At the r2SCAN meta-GGA level, Li4BaAs2 [R-3m, #166] shows an energy above the hull (EAH) of 0.0 meV atom⁻¹, an energy of cohesion of 3.00 eV/atom and a density of 3.61 g/cm3.
At the r2SCAN meta-GGA level, Pt6AuAl [P4/mmm, #123] shows an ε_1 at 633 nm of -10 and an ε_2 at 633 nm of 24.
According to r2SCAN meta-GGA, MgSc5N6 [C2/m, #12] has a nearest-neighbour Sc–N distance of 2.20 Å and a nearest-neighbour Mg–N distance of 2.28 Å.
According to r2SCAN meta-GGA, TiAu4Zn [C2/m, #12] has an average Ti Bader charge of 1.62 e, an average Au Bader charge of -0.57 e and an average Zn Bader charge of 0.66 e.